DFT results

formula  space group  method  result
As$_{2}$S$_{2}$Se  Pnnm  r²SCAN  shear modulus (VRH average) 27.05 GPa; E$_{VRH}$ 60.16 GPa; max. Γ phonon freq. (computed cell) 334.0 cm-1; Poisson's ratio (Voigt–Reuss–Hill average) 0.112; aggregate compressional wave velocity V$_{P}$ 3.851 km/s; transverse sound velocity v$_{t}$ of the polycrystalline aggregate 2.546 km/s
KCaHgSb  P-43m  PET-OMat-S+D3(BJ) (machine-learned potential)  shear modulus (VRH average) 21.02 GPa; E$_{VRH}$ 50.17 GPa; elastic stiffness coefficient c$_{11}$ 56.04 GPa; elastic stiffness coefficient c$_{12}$ 12.88 GPa; elastic stiffness coefficient c$_{44}$ 20.66 GPa; Poisson's ratio (Voigt–Reuss–Hill average) 0.193